MnZrPTe2, sheet; DFT (LDA); DOS within ~0.2 eV of EF: 0.448 states/eV per atom; spin polarisation of the electronic states near the Fermi level: -67.56 %; maximum atom-resolved spin moment: 2.070 μB
monoclinic Ni2TiZrSi4 in Pm, monoclinic, under biaxial strain of +4.5% in the (010) plane, other dimensions fixed; WC; DOS within ~0.2 eV of EF: 0.357 states/eV per atom
orthorhombic AlNbHfLu in Pmm2, orthorhombic; LAK; DOS within ~0.2 eV of EF: 1.074 states/eV per atom; ⟨vF⟩: 2.647 10⁵ m/s
PdIn3 in Pm-3m, on the lattice of PdCd3; DFT-PBEsol (remark: doubtful); DOS within ~0.2 eV of EF: 0.306 states/eV per atom
hexagonal MoSiC2 in P63mc, hexagonal, (0001) in-plane biaxial strain of +2%; DFT-PBE (remark: doubtful: the average over energy may be far from the value at the Fermi level itself, and can even change the other way); DOS within ~0.2 eV of EF: 0.347 states/eV per atom
tetragonal MgZn in P4/mmm, tetragonal; DFT-PBE; DOS within ~0.2 eV of EF: 0.331 states/eV per atom
cubic PdMg in Pm-3m, cubic, lattice parameters set to MgAu values; DFT-PBE (remark: doubtful); DOS within ~0.2 eV of EF: 0.431 states/eV per atom; ⟨vF⟩: 6.485 10⁵ m/s
NiAs-type SnCu; revPBE; DOS within ~0.2 eV of EF: 0.312 states/eV per atom; ⟨vF⟩: 11.84 10⁵ m/s
monoclinic NiZrGe2Si2 in C2, monoclinic; DFT-r2SCAN; DOS within ~0.2 eV of EF: 0.475 states/eV per atom
Ba2ZrMoO6 in Fm-3m, -3.6% uniaxial strain along [111]; DFT-r2SCAN; DOS within ~0.2 eV of EF: 0.300 states/eV per atom; spin polarisation of the electronic states near the Fermi level: 99.54 %
CsCl-type CuY, lattice parameters set to YZn values; optB86b-vdW; DOS within ~0.2 eV of EF: 0.625 states/eV per atom; ⟨vF⟩: 5.517 10⁵ m/s
rhombohedral Ta2NbTi2C5 in R3m, rhombohedral, (0001) in-plane biaxial strain of -1.5%; DFT-PBE; DOS within ~0.2 eV of EF: 0.297 states/eV per atom; E_strained − E_unstrained: 9.432 meV per atom; average in-plane stress (tensile positive): -9.395 GPa
rhombohedral Zr2Hf2CN2 in R3m, rhombohedral, (0001) in-plane biaxial strain of +1.5%; rSCAN; DOS within ~0.2 eV of EF: 0.442 states/eV per atom
rhombohedral TaHf4C5 in R-3m, rhombohedral; DFT-PBEsol; DOS within ~0.2 eV of EF: 0.211 states/eV per atom
cubic TiPbLiH6 in F-43m, cubic; DFT (LDA); DOS within ~0.2 eV of EF: 0.442 states/eV per atom; maximum atom-resolved spin moment: 0.051 μB
orthorhombic ZrHf3C3As in Pmmm, orthorhombic; revPBE; DOS within ~0.2 eV of EF: 0.229 states/eV per atom
tetragonal InNiSi in I4mm, tetragonal; DFT-PBEsol; DOS within ~0.2 eV of EF: 0.540 states/eV per atom; ⟨vF⟩: 7.771 10⁵ m/s
monoclinic Ni4PtCoFe4 in Pm, monoclinic; DFT-PBE; DOS within ~0.2 eV of EF: 0.783 states/eV per atom; spin polarisation of the electronic states near the Fermi level: -54.56 %; maximum atom-resolved spin moment: 2.810 μB
hexagonal Sn2CuAu in P-6m2, hexagonal, [1-100] axis strained uniaxially by -1%; DFT-PBEsol; DOS within ~0.2 eV of EF: 0.342 states/eV per atom; E_strained − E_unstrained: 0.574 meV per atom; tension-positive uniaxial stress: -0.812 GPa
trigonal Mo3WN4 in P-3m1, trigonal, [0001] axis strained uniaxially by -2.25%; DFT-PBE; DOS within ~0.2 eV of EF: 0.376 states/eV per atom
rutile vanadium dioxide; DFT-r2SCAN; DOS within ~0.2 eV of EF: 0.438 states/eV per atom; spin polarisation of the electronic states near the Fermi level: 100 %; maximum atom-resolved spin moment: 1.109 μB
hexagonal ruthenium disulfide in P63/mmc, hexagonal; DFT-PBE; DOS within ~0.2 eV of EF: 0.934 states/eV per atom
rhombohedral lithium osmate in R-3c, rhombohedral; DFT-PBE; DOS within ~0.2 eV of EF: 0.548 states/eV per atom; shear modulus (VRH average): 88.03 GPa; Young's modulus (Voigt–Reuss–Hill average): 226.1 GPa; elastic stiffness constant C11: 318.1 GPa; elastic stiffness constant C12: 113.5 GPa; elastic stiffness constant C13: 127.1 GPa
hexagonal IrAs in P63/mmc, hexagonal; DFT-PBEsol; DOS within ~0.2 eV of EF: 0.537 states/eV per atom; ⟨vF⟩: 6.948 10⁵ m/s
TiCoSi4 in Amm2; DFT-r2SCAN; DOS within ~0.2 eV of EF: 0.515 states/eV per atom
FeCS3 in R-3c; DFT-PBE; DOS within ~0.2 eV of EF: 0.396 states/eV per atom
δ-tungsten mononitride in P-6m2, hexagonal, under biaxial strain of +1.6% in the (0001) plane, other dimensions fixed; revPBE; DOS within ~0.2 eV of EF: 0.524 states/eV per atom; ⟨vF⟩: 6.902 10⁵ m/s
orthorhombic AuSr2C in Cmcm, orthorhombic; DFT (LDA); DOS within ~0.2 eV of EF: 0.730 states/eV per atom
NbTa5IrPt in Pmm2, +2% biaxial strain in the (100) plane; DFT-PBE; DOS within ~0.2 eV of EF: 0.748 states/eV per atom; E_strained − E_unstrained: 20.37 meV per atom; average in-plane stress (tensile positive): 9.224 GPa
orthorhombic NbTaHfN3 in Imm2, orthorhombic, P = 4 GPa; DFT-PBEsol; DOS within ~0.2 eV of EF: 0.329 states/eV per atom
MoNbSe4 in P-6m2, -0.8% biaxial strain in the (0001) plane; PBE+D3(BJ); DOS within ~0.2 eV of EF: 0.463 states/eV per atom; E_strained − E_unstrained: 1.878 meV per atom; average in-plane stress (tensile positive): -1.678 GPa
tetragonal W2Nb in I4/mmm, tetragonal; DFT (LDA); DOS within ~0.2 eV of EF: 0.405 states/eV per atom; ⟨vF⟩: 8.030 10⁵ m/s